Computed values

Compound & Space group & System & Functional & Remark & Result \\
\hline
uncovered (111) face of iridium & - & surface Ir atom (bonded to 9 Ir, and to Cl of the adsorbate; level with the adsorbate-free surface's top heavy atom; one of 3 alike) beside the adsorbed product of the step MoO2Cl2 → MoO2Cl* + Cl*, adsorbate coverage of 0.98 per nm² & PBEsol ΔSCF on r2SCAN+rVV10 geometries & its lab check passed, but had no case like this; the product may have lower forms & Ir 4f7/2 BE (vs. E$_F$, one-point calibration to experiment) 60.47 eV; Ir 4f7/2 core-level shift with respect to the substrate line -0.33 eV \\
Sb in place of one Mo atom 2.1 Å below the Mo(110) surface & - & - & r2SCAN+rVV10 on rescaled rev-vdW-DF2 geometries & the same calculation in rev-vdW-DF2 missed its lab check on pure metals & substitutional impurity formation energy (μ_Sb set by gaseous SbH$_3$ minus 3/2 H$_2$, μ_Mo by bulk solid Mo) -0.43 eV; solute segregation energy (zero at the corresponding site 4.4 Å deep, negative where this site is more stable) 0.26 eV \\
Si & Fd$\bar{3}$m & stretched along [100] with all other stress components relaxed to a constant 4 GPa hydrostatic pressure, stress and strain in excess of their hydrostatic values & DFT (r2SCAN) & - & [010] lateral strain at a longitudinal tensile strain of 1% -0.3 %; [010] lateral strain at a longitudinal tensile strain of 2.5% -0.7 %; [010] lateral strain at a longitudinal tensile strain of 5% -1.4 %; [010] lateral strain at a longitudinal tensile strain of 7.5% -1.9 %; [010] lateral strain at a longitudinal tensile strain of 10% -2.5 %; [010] lateral strain at a longitudinal tensile strain of 12.5% -2.9 % \\
clean NiSi(010) (Pnma setting, b the shortest axis) & - & O atom (bonded to C, and to Si of the surface; O-C 1.36 Å, O-surface Si 1.71 Å) of intact adsorbed Mo(CO)6, adsorbate coverage of 0.89 per nm² & r2SCAN on r2SCAN+rVV10 geometries & the thin slab distorts; the surface is metastable, as it has a lower form; at best metastable, as a reacted form is lower; a bond of the surface opens & ground-state Bader charge of O -1.37 e; Bader charge of O with the core hole (hole charge included) -0.85 e; screening electrons gained by the adsorbate with the core hole (Bader count, which overstates charge transfer) 0.74 \\
P$_2$Ti & Pnma & - & optB88-vdW//rev-vdW-DF2 & not checked against measurements & harmonic Gibbs free energy of formation at 200 °C from solid Ti and black phosphorus -0.802 eV/atom; harmonic Gibbs free energy of formation at 300 °C from solid Ti and black phosphorus -0.797 eV/atom; harmonic Gibbs free energy of formation at 400 °C from solid Ti and black phosphorus -0.792 eV/atom \\
α-cristobalite SiO$_2$(101) with a single-silanol density of 4.9 nm⁻² & - & reaction O-H* + AlHMe2 → O-AlMe2* + H2 (first ligand exchange), slab area 1.63 nm² per cell & RPBE//r2SCAN+rVV10 & r2SCAN+rVV10 missed its lab check on barriers & transition-state energy above the adsorbed reactants 0.58 eV; E$_{TS}$ relative to the separated reactants -0.02 eV; backward activation energy from the adsorbed product complex 1.45 eV \\
gas-phase reaction MoHI3 → MoI2 + HI & - & - & ωB97M(2)//PBE0-D3(BJ) & not checked against measurements & reaction enthalpy at 298 K 203.9 kJ mol⁻¹ \\
gaseous CF2=C=CF2 & - & name: tetrafluoroallene & B2GP-PLYP-D3(BJ)//ωB97X-D3(BJ) & - & ionisation energy (vertical) 11.05 eV; adiabatic IP 10.06 eV; AEA 0.51 eV \\
gaseous Ta(NtBu)(NMe2)3⁺ & - & doublet, cation of: (tert-butylimido)tris(dimethylamido)tantalum & ωB97X-D3(BJ) & - & length of the shortest bond between central Ta and ligand N 1.871 Å; longest center-to-ligand Ta–N distance 1.975 Å; minimum N-Ta-N angle 101 deg; largest angle subtended at Ta by two N atoms 115 deg \\
N$_2$H$_4$ on Ru(0001) in the presence of preadsorbed acac (2.5 ligands/nm²) & - & 1.59 nm² cell, acac: acetylacetonate & optB88-vdW//rev-vdW-DF2 & the same calculation in rev-vdW-DF2 missed its lab check on clean surfaces; the clean surface's cell may differ in width & ΔE$_{ads}$ relative to the clean surface (positive = weaker adsorption) -0.64 eV \\
amorphous oxide with a metal composition of In:Ga:Zn = 10:1:1 & - & O atom (neighbours In at 2.09 Å (which has 5 O), In at 2.13 Å (4 O), Zn at 2.17 Å (4 O), In at 2.39 Å (5 O); 1.39 Å from the defect) at an O vacancy (charge +2; the missing O was bonded to 4 In; nearest metals In at 2.1 Å, In at 2.4 Å, In at 2.6 Å, In at 2.6 Å and Zn at 3.4 Å), broadened by 1 eV, energy scale aligned to the experimental peak of ZnO & r2SCAN with half a core hole & not checked against measurements; a learned potential made the glass & oxygen K-edge photoabsorption cross section at peak 1 of 2 1.22 Mb; σ$_{peak}$ (O K-edge, 2nd of 2 peaks) 0.92 Mb \\
elementary step AlCl* → Al* + Cl* on the Al-terminated (110) surface of Al$_3$Ta & - & - & RPBE//rev-vdW-DF2 & the saddle is mainly another motion than the bond's breaking & forward barrier E$_a$,fwd, referenced to the adsorbed reactant 0.11 eV; TS energy vs. gas-phase reactant -1.05 eV \\
reaction SiCH3* + H* → CH4* + Si* on Si-terminated hexagonal MoSi2(10-11) & - & - & harmonic transition-state theory on optB88-vdW//rev-vdW-DF2 & the same calculation in rev-vdW-DF2 missed its lab check on barriers & base-10 logarithm of the per-site forward rate constant in s⁻¹ at 200 °C and unit coverages -9.7; base-10 logarithm of the per-site forward rate constant in s⁻¹ at 300 °C and unit coverages -5.7; base-10 logarithm of the per-site forward rate constant in s⁻¹ at 400 °C and unit coverages -2.9; log10(k$_{rev}$/s⁻¹) at 300 °C, per site at unit coverages -4.2 \\
bare a-InGaZnO$_4$ & - & surface O atom (bonded to 2 Ga, and to Al of the adsorbate; 0.4 Å below the adsorbate-free surface's top heavy atom) beside intact adsorbed AlMe2(OiPr), adsorbate coverage of 0.86 per nm² & HSE06 ΔSCF on r2SCAN+rVV10 geometries & its lab check passed, but had no case like this; one small patch, and a learned potential made the glass & binding energy E$_b$ of the oxygen 1s level with respect to the vacuum level of the surface without adsorbates (calibrated to one measured line) 537.20 eV; O 1s core-level shift with respect to the substrate line 1.16 eV \\
gaseous SnFCl3 & - & name: trichlorofluorotin & binary-encounter-Bethe (BEB) theory on Hartree-Fock orbitals with an ωB97M-V threshold & - & peak electron-impact total ionization cross section (TICS) 12.2 Å² \\
tausonite (O$_3$SrTi) & - & Al$_{Sr}$ & DD-RSH-CAM & this method missed its lab check on levels & free-to-bound emission linewidth at 300 K (hole capture in charge state 0) 0.75 eV \\
amorphous In-Ga oxide (In:Ga = 1:2) & - & O atom (bonded to 1 In and 2 Ga; 3.37 Å from the defect) at an O vacancy (charge 0; the missing O was bonded to 2 In and 1 Ga; nearest metals Ga at 1.6 Å, In at 1.9 Å, In at 2.4 Å, Ga at 3.0 Å and Ga at 3.4 Å) & HSE06 on r2SCAN geometries & such values missed their lab check; a learned potential made the glass & ¹⁷O NMR quadrupolar coupling parameter C_Q 5.63 MHz \\
product complex of the gas-phase reaction Hf(CH3O)(MeCp)2(CH3) + SiH(NH2)3 → HfH(CH3O)(MeCp)2 + Si(CH3)(NH2)3 & - & singlet; second reactant: a molecular model of a hydride on nitride; surface modeled: silicon nitride & PW6B95-D3(BJ)//ωB97X-D3(BJ) & not checked against measurements & relative enthalpy ΔH at 298 K (isolated reactants taken as zero) -53.2 kJ mol⁻¹ \\
RhAl & Pm-3m & 0.2 at.% excess Al & RPBE + transition-state theory with r2SCAN vibrations & the same calculation in r2SCAN missed its lab check on diffusion in compounds; a lower path may exist & E$_a$ of the formula-unit net-transport diffusivity (not tracer) at 300 °C 3.46 eV; log10[D$_f$.u. (cm² s⁻¹)] for net mass transport of complete formula units, not tracer diffusion, at 100 °C -47.8; log10[D$_f$.u. (cm² s⁻¹)] for net mass transport of complete formula units, not tracer diffusion, at 300 °C -31.5; log10[D$_f$.u. (cm² s⁻¹)] for net mass transport of complete formula units, not tracer diffusion, at 400 °C -27.0 \\
a-HfO$_2$ with a surface OH coverage of 6.7 per nm² & - & reaction O-H* + Hf(MeCp)2Me(OMe) → O-Hf(MeCp)2(OMe)* + CH4 (Hf(MeCp)2Me(OMe) = methoxo(methyl)bis(methylcyclopentadienyl)hafnium) at a full inhibitor layer of (dimethylamino)trimethylsilane (bound by SiMe3(NMe2) + H* → SiC3H9* + C2H7N; 2.5 per nm²), less one molecule per cell,, simulation cell cross-section 1.19 nm² & r2SCAN+rVV10 & not checked against measurements; a spectator ligand has slipped on or left its metal; one patch of a glass that a learned potential made & reaction energy from the separated reactants to the adsorbed products -1.36 eV \\
deprotonation of [BF$_2$(OH)(H$_2$O)] to [BF$_2$(OH)$_2$]⁻ and H⁺ in aqueous solution & - & - & r2SCAN-D4/SMD//B3LYP-D4 with 12 explicit outer waters & the same calculation in ωB97M-V/SMD missed its lab check; the method's mean absolute error on like measurements is 2.6 log units & −log K$_a$ at 25 °C 2.1 \\
C & Fd$\bar{3}$m & Br$_{C}$, charge state +1, free-carrier scattering neglected, defect concentration 1 × 10²⁰ cm⁻³, T = 300 K, RTA & HSE06 (partly with r2SCAN force constants) + T-matrix and Boltzmann transport & the same calculation in r2SCAN missed its lab check on dopants that give free carriers; from a small supercell, whose images affect the defect strongly; the force constants are rough & cut-off frequency below which phonon modes account for 50% of the lattice heat conduction 5.0 THz; phonon mean free path ℓ at which the normalised accumulated κ is 50% 570 nm \\
Si–Si cleavage through NH$_3$-assisted water attack on Si(OH)$_3$-SiH$_3$ (a molecular model of silicon) in aqueous solution & - & explicit solvation by 3 further H2O, 1 mol dm⁻³ etchant, by an associative mechanism & r2SCAN-D4/SMD//B3LYP-D4 & this method missed its lab check & free energy of the pre-reaction complex with respect to the isolated reactants at 25 °C 1.7 kJ mol⁻¹; ΔG$_{TS1}$ relative to the sum of the isolated reactants (Si–O bond making, T = 25 °C) 52.1 kJ mol⁻¹; relative free energy ΔG of the adduct IM1 at 25 °C (separated reactants taken as zero) 37.7 kJ mol⁻¹; ΔG‡ of TS2 (Si–Si scission, 25 °C) measured from the separated reactants 49.6 kJ mol⁻¹; ΔG of the second intermediate vs. separated reactants (bond broken, new group bound to the center, 25 °C) 12.4 kJ mol⁻¹; G$_{rel}$ of the 3rd TS (H transfer, T = 25 °C, zero at separated reactants) 9.3 kJ mol⁻¹ \\
tetragonal O$_2$Zr & - & Er$_{Zr}$ & DD-RSH-CAM & this charge state isn't settled & d$_{min}$(Er–O), q = +1 2.16 Å; erbium displacement from the lattice site in the +1 charge state 0.09 Å; d$_{min}$(Er–O), q = -1 2.22 Å; erbium displacement from the lattice site in the -1 charge state 0.00 Å \\
otherwise adsorbate-free Si(001)-(2×1) & - & reaction PH2* → PH* + H* (decomposition of an adsorbed fragment; the group's H moves to a surface Si atom that is two bonds from its site, and its P atom bonds to a surface Si atom that is two bonds from its site) at the two atoms of one dimer (Si-PH2 and Ge-H), periodic surface cell, 2.36 nm² & transition-state theory on rev-vdW-DF2//r2SCAN+rVV10 & r2SCAN+rVV10 missed its lab check on barriers; a bare dimer is flat rather than buckled in some state; a spin crossing wasn't calculated; its electronic state is in doubt & log10 of the rate constant in s⁻¹ at 400 °C 4.2; log10 of the rate constant in s⁻¹ at 600 °C 6.2; log10 of the rate constant in s⁻¹ at 800 °C 7.4; log10 of the rate constant in s⁻¹ at 1000 °C 8.3 \\
gas-phase reaction SnH2(py) → SnH2 + pyridine & - & py: pyridine & r2SCAN-D4//PBE0-D3(BJ) & not checked against measurements & bond dissociation enthalpy, ΔH_298 100.2 kJ mol⁻¹ \\
LaHg3 & P63/mmc & r2SCAN structure & r2SCAN+SOC + Boltzmann transport with a constant mean free path & the same calculation in r2SCAN missed its lab check; the mean Hall coefficient's sign depends on the scattering that is assumed & Hall carrier concentration n$_H$ at 295 K (from the magnitude of the mean R$_H$) 8.92 ×10²² cm⁻³; Hall-effect mobility at 295 K per nm of carrier mean free path 0.425 cm²/Vs \\
an O vacancy near the interface of Hf0.5Zr0.5O2/SiO2 on Si(001) & - & 0.9 Å into the amorphous Hf0.5Zr0.5O2 from interface 3, the second interface of SiO2 with Hf0.5Zr0.5O2, at a site bonded to 1 Si + 2 Zr & hybrid DFT (HSE06) & one site in one model & net spin moment, q = +1 1 Bohr magnetons; smallest Si-Zr spacing across the vacancy for defect charge +1 3.46 Å; largest Hirshfeld-projected spin on any one atom, an Si atom, charge state +1 0.52 Bohr magnetons \\
the reaction CH3CNCH3* → CH3NCCH2* + H* on Al/Sc-terminated Al3Sc(111) & - & - & rev-vdW-DF2 & this method missed its lab check & forward barrier E$_a$,fwd, referenced to the adsorbed reactant 0.82 eV \\
aq. reaction producing H$_2$O + Ge(OH)(GeH$_3$)$_2$(OGeH$_3$) from H$_2$O$_2$ + Ge(OH)(GeH$_3$)$_3$ & - & purely implicit solvation in pure water, undissociated molecules at 1 M & PBE0-D3(BJ)/SMD//B3LYP-D4 & checked against only a few measurements & G(products) − G(reactants) at 25 °C -346.2 kJ mol⁻¹ \\
gaseous TiCl2(OH)2⁻ & - & doublet, anion of: dichlorodihydroxotitanium & ωB97X-D3(BJ) & - & centre-to-ligand Ti–Cl distance 2.355 Å; centre-to-ligand Ti–O distance 1.865 Å; angle between two Ti–Cl bonds 105 deg; θ(Cl–Ti–O) 108 deg; angle between two Ti–O bonds 118 deg \\
monoclinic P21/c Hf$_{0.5}$Zr$_{0.5}$O$_2$ doped with 18.8% Ge on the cation sites & - & cell and ions relaxed to zero stress, single Hf$_{13}$Zr$_{13}$Ge$_6$O$_{64}$ SQS cell & DFT-PBEsol & not checked against measurements & average high-frequency dielectric constant ε$_∞$ 5.04 \\